DFT results

Q: What does PBEsol give for MgCdTe₂ (space group Pmmn) (4 + 4 superlattice)?
A: The spectral reflectance at 589 nm is 38.21 %, the 589 nm refractive index is 4.108, the k at 589 nm is 0.708, the 193 nm refractive index is 1.224 and the k at 193 nm is 2.327.

Task: estimate the r²SCAN-L result for HgSnSe (space group Cmme).
Answer: spectral reflectance at 589 nm 55.09 %, 589 nm refractive index 4.525, k at 589 nm 3.126, 193 nm refractive index 0.910 and k at 193 nm 1.560

Task: estimate the DD-r²SCANH result for ScGaInAlN₄ (space group Pm) (1 + 1 superlattice).
Answer: spectral reflectance at 589 nm 15.80 %, 589 nm refractive index 2.319, k at 589 nm 0.000, 193 nm refractive index 3.007 and k at 193 nm 1.261

Task: estimate the revTPSS result for TaNbZn₄Tl₂ (space group P4/mmm) (1 + 1 superlattice) (remark: doubtful: the k-mesh, or the interpolation on it, may be too coarse).
Answer: spectral reflectance at 589 nm 53.27 %, 589 nm refractive index 4.109 and k at 589 nm 3.011

Q: What does r²SCAN-L give for Ni₃C (space group P6₃22)?
A: The spectral reflectance at 589 nm is 45.80 %, the 589 nm refractive index is 2.792, the k at 589 nm is 2.496, the 193 nm refractive index is 1.338 and the k at 193 nm is 1.568.

Task: estimate the HSE06 result for rutile TiO₂ (remark: doubtful: two programs disagree under PBEsol).
Answer: spectral reflectance at 589 nm 17.41 %, 589 nm refractive index 2.432 and k at 193 nm 1.721
As measured, it has a refractive index of 2.76 (rutile, powder).

Q: What does PBEsol+D3(BJ) give for Al₂Ga₂N₂PAs (space group Amm2) (1 + 1 superlattice)?
A: The spectral reflectance at 589 nm is 26.60 %, the 589 nm refractive index is 3.080, the k at 589 nm is 0.373 and the k at 193 nm is 2.486.

Q: What does TPSS give for Ti₃Si (space group Pmmn)?
A: The spectral reflectance at 589 nm is 56.59 %, the 589 nm refractive index is 3.534, the k at 589 nm is 3.465, the 193 nm refractive index is 1.662 and the k at 193 nm is 2.344.

Task: estimate the PBEsol result for WCo₄Cu (space group F-43m).
Answer: spectral reflectance at 589 nm 65.09 %, 589 nm refractive index 3.389 and 193 nm refractive index 1.187

Task: estimate the PBEsol result for CePt4 (space group I4/mmm).
Answer: spectral reflectance at 589 nm 62.17 %, 589 nm refractive index 4.035, k at 589 nm 4.161, 193 nm refractive index 1.221 and k at 193 nm 1.985

Q: What does TM give for Nb₂Pd (space group I4/mcm)?
A: The spectral reflectance at 589 nm is 64.50 %, the 589 nm refractive index is 3.161, the k at 589 nm is 4.278, the 193 nm refractive index is 1.186 and the k at 193 nm is 2.130.

Task: estimate the PBEsol result for Fe3Ni3C2 (space group P312) (2 + 2 superlattice).
Answer: spectral reflectance at 589 nm 54.33 %, 589 nm refractive index 2.806, k at 589 nm 3.177, 193 nm refractive index 1.409 and k at 193 nm 2.055

Task: estimate the BEEF-vdW result for ZrTaNbN (space group P4mm) (1 + 1 superlattice).
Answer: spectral reflectance at 589 nm 57.80 %, 589 nm refractive index 2.647, k at 589 nm 3.433, 193 nm refractive index 1.586 and k at 193 nm 2.307

Q: What does PBEsol give for Th₂CuAgP₂O₂ (space group P-4m2)?
A: The spectral reflectance at 589 nm is 45.52 %, the 589 nm refractive index is 4.516, the k at 589 nm is 1.653, the 193 nm refractive index is 2.215 and the k at 193 nm is 1.947.

Q: What does CAM-B3LYP give for Cd₄SeTe₃ (space group R3m)?
A: The spectral reflectance at 589 nm is 16.84 %, the 589 nm refractive index is 2.392, the k at 589 nm is 0.000, the 193 nm refractive index is 2.869 and the k at 193 nm is 1.262.

Task: estimate the MS-PBEl result for Al₂SnBi₂ (space group I4/mmm).
Answer: spectral reflectance at 589 nm 81.36 %, 589 nm refractive index 2.013, k at 589 nm 5.843, 193 nm refractive index 0.360 and k at 193 nm 2.083

Q: What does r2SCAN give for NiSnSb₂ (space group P3m1)?
A: The spectral reflectance at 589 nm is 52.30 %, the 589 nm refractive index is 2.796, the k at 589 nm is 3.006, the 193 nm refractive index is 0.980 and the k at 193 nm is 1.974.

Q: What does mBEEF give for IrSnPb (space group P4/nmm) (1 + 1 superlattice)?
A: The spectral reflectance at 589 nm is 57.59 %, the 589 nm refractive index is 2.802, the k at 589 nm is 3.460, the 193 nm refractive index is 1.370 and the k at 193 nm is 2.403.

Q: What does PBEsol+D3(BJ) give for Ga₄N₂PAs (space group Amm2)?
A: The spectral reflectance at 589 nm is 29.14 %, the 589 nm refractive index is 3.278, the k at 589 nm is 0.450, the 193 nm refractive index is 2.089 and the k at 193 nm is 2.587.

Q: What does r2SCAN give for W₃Pb (space group Pm-3n)?
A: The spectral reflectance at 589 nm is 55.03 %, the 589 nm refractive index is 4.560, the 193 nm refractive index is 1.859 and the k at 193 nm is 2.358.

Task: estimate the rSCAN result for BaPdRuSiGe (space group C222) (1 + 1 superlattice).
Answer: spectral reflectance at 589 nm 44.60 %, 589 nm refractive index 2.768, k at 589 nm 2.406, 193 nm refractive index 1.736 and k at 193 nm 1.543

Task: estimate the SG4 result for AgCuCdSnSe₂S₂ (space group C2) (1 + 1 superlattice).
Answer: spectral reflectance at 589 nm 21.95 %, 589 nm refractive index 2.529, k at 589 nm 0.712, 193 nm refractive index 1.921 and k at 193 nm 1.897

Task: estimate the SCAN result for FeSi2 (space group P4/mmm).
Answer: spectral reflectance at 589 nm 45.77 %, 589 nm refractive index 4.162, k at 589 nm 2.013, 193 nm refractive index 2.437 and k at 193 nm 3.185
In the lab, FeSi2 (β, Cmce) shows a refractive index of 5.6.

Q: What does TASK give for Hg₃ZnSeSTe₂ (space group P3m1) (1 + 1 superlattice)?
A: The spectral reflectance at 589 nm is 25.49 %, the 589 nm refractive index is 2.961, the k at 589 nm is 0.456, the 193 nm refractive index is 2.207 and the k at 193 nm is 0.995.

Task: estimate the PBEsol result for TaVPd (space group P2₁/m) (2 + 2 superlattice).
Answer: spectral reflectance at 589 nm 60.93 %, 589 nm refractive index 3.552, k at 589 nm 3.955, 193 nm refractive index 1.240 and k at 193 nm 2.495

Q: What does r2SCAN give for NbNiPd (space group Pmmn) (2 + 2 superlattice)?
A: The spectral reflectance at 589 nm is 55.35 %, the 589 nm refractive index is 3.962, the k at 589 nm is 3.297, the 193 nm refractive index is 1.038 and the k at 193 nm is 2.420.

Q: What does PBEsol give for LaCePt₈ (space group P4/nmm) (2 + 2 superlattice)?
A: The spectral reflectance at 589 nm is 59.48 %, the 589 nm refractive index is 3.763, the k at 589 nm is 3.803, the 193 nm refractive index is 1.323 and the k at 193 nm is 2.054.

Task: estimate the MN15-L result for HfAuGeSi (space group P4/nmm).
Answer: spectral reflectance at 589 nm 58.32 %, 589 nm refractive index 3.106, k at 589 nm 3.598, 193 nm refractive index 1.422 and k at 193 nm 2.439

Q: What does PBEsol give for In₂Ga₂AsPSb₂ (space group P2) (2 + 2 superlattice)?
A: The spectral reflectance at 589 nm is 38.86 %, the k at 589 nm is 1.169 and the 193 nm refractive index is 0.815.

Task: estimate the MVS result for MnP-type NiGe.
Answer: spectral reflectance at 589 nm 54.01 %, 589 nm refractive index 3.345, k at 589 nm 3.196, 193 nm refractive index 1.254 and k at 193 nm 2.489

Task: estimate the r2SCAN result for KNaNb2O6 (space group P4mm) (1 + 1 superlattice).
Answer: spectral reflectance at 589 nm 16.90 %, 589 nm refractive index 2.396, k at 589 nm 0.000, 193 nm refractive index 0.978 and k at 193 nm 1.155
Experimentally, Na0.5K0.5NbO3 (alloy, Amm2) has a refractive index of 2.23 (film, at 670 nm, along c, 298 K, approximate value, waveguide refractometry).

Task: estimate the PBEsol result for MnCoGe (space group Pnma).
Answer: spectral reflectance at 589 nm 57.22 %, 589 nm refractive index 3.070, 193 nm refractive index 1.883 and k at 193 nm 2.173